First-principles data

| Compound | Space group | Case | Theory | Remark | E_surf [J m⁻²] |
|---|---|---|---|---|---|
| VCoPtPd | I-4m2 | (100) surface, 9.3 Å film | GGA-PBEsol | doubtful | 2.65 |
| Ba3Au4Cu2 (110) | C2/m | thickness t = 8.5 Å | GGA-PBEsol | - | 0.76 |
| V2RhC (11-20) | R3m | thickness t = 7.1 Å | MACE-MPA-0 (machine-learned potential) | - | 2.83 |
| Pd5Zn4Al (101) | P4/mmm | thickness t = 9.0 Å | r²SCAN | - | 1.69 |
| cobalt phosphoselenide (001) | Pbca | thickness t = 16.6 Å | GGA-PBEsol | - | 0.82 |
| NbV4Mn5 (101) | P4/mmm | thickness t = 11.3 Å | SevenNet-l3i5 (machine-learned potential) | - | 2.82 |
| Sc5Ag4Al (110) | P4/mmm | thickness t = 9.6 Å | GGA-PBEsol | - | 1.34 |
| In3Al2N2P3 (100) | Imm2 | thickness t = 3.8 Å | r²SCAN+D3(BJ) | - | 0.84 |